Simulation summary

formula & symmetry & case & theory & remark & result \\
\hline
WMoGe2Si2 & Amm2, No. 38 & - & GGA-PBEsol & - & density of states within about 0.4 eV of the Fermi energy 0.185 states/eV per atom \\
TiSi3O8 & P3m1 & - & rigid-ion Morse (force field) & - & mean atomic volume 18.5 Å3/atom \\
Ca2Sn & Pnma & (001) surface, 14.4 Å film & r²SCAN & doubtful: it includes the strain energy of another functional's geometry & surface energy σ 1.10 J m⁻² \\
Sn4S4Te3Se & P3m1, No. 156 & 2D sheet, layer count 1 & PBE+D3(BJ) & - & average nearest-neighbor distance 2.705 Å; separation of the outermost nuclei along the surface normal 3.335 Å; cell length a 7.647 Å \\